Computed values

[HSE06] Mg2Sc2O5 [P6_3/mmc]: formation energy per atom = -3.2 eV per atom
[WC] ordered NaSi0.75Ge0.25 [Pmm2], under biaxial strain of +1% in the (010) plane: electronic density of states near the Fermi level (within about 0.2 eV) = 0.268 states/eV per atom
[PBEsol] CaNi2Al [P4/mmm]: electronic density of states near the Fermi level (within about 0.2 eV) = 0.565 states/eV per atom, Hill shear modulus = 35.35 GPa, Young's modulus (Voigt–Reuss–Hill average) = 93.69 GPa, C11 = 105.2 GPa, C12 = 77.96 GPa, C13 = 74.84 GPa
[MACE-MPA-0 (machine-learned potential)] CoCuAl12 [R-3]: bulk elastic modulus = 94 GPa
[r²SCAN] ordered ZrTa1.5Nb0.5N [P4mm]: unit cell dimension a = 3.322 angstrom, c = 11.15 angstrom, theoretical density = 11.41 g/cm^3, mean nearest-neighbour (NN) spacing = 2.304 angstrom, shortest bond length from Nb to its first coordination sphere = 2.805 angstrom, longest Nb bond length in the first coordination shell = 2.868 angstrom
[PET-MAD-S 1.6+D3(BJ) (machine-learned potential)] CdHg4Se5 [I-4], -1.5% biaxial strain in the (001) plane: strain energy per atom = 1.197 meV/atom, mean in-plane stress σ∥ (positive = tensile) = -0.436 GPa
[PBEsol] Cd3Be2Se4Te [R3m]: formation energy per atom = -0.5 eV per atom
[MS-B86bl] La3Ni2N6 [I4/mmm], P = 3 GPa (remark: doubtful: the average over energy may be far from the value at the Fermi level itself, and can even change the other way): electronic density of states near the Fermi level (within about 0.4 eV) = 0.505 states/eV per atom
[PBEsol] NiAu2 [C2/m], P = 16 GPa: longest Ni bond length in the first coordination shell = 2.771 angstrom, volume strain εV = -6.882 %
[WC] RuCuAl3 [I4mm] (remark: doubtful: it includes the strain energy of another functional's geometry): formation energy per atom = -0.4 eV per atom
[r²SCAN] AgIrPt4Al8 [P2/m]: formation energy per atom = -0.9 eV per atom
[MACE-MPA-0+D3(BJ) (machine-learned potential)] ordered MgS0.2Se0.2Te0.6 [R3m], uniaxially strained by +2.4% along [1-100], zero transverse strain: strain energy per atom = 3.745 meV/atom, σ (uniaxial, tension positive) = 1.672 GPa